- NbMo₂(101̄0) surface (P3̄m1), 13.1 Å film: PBEsol (remark: doubtful: the cells may differ in a second way, such as a distortion that only some of them made, so their differences needn't come from the stated change) mean distance to the nearest neighbour 2.548 Å, distance between the film's outermost nuclei 10.85 Å, shortest distance between two atoms 2.513 Å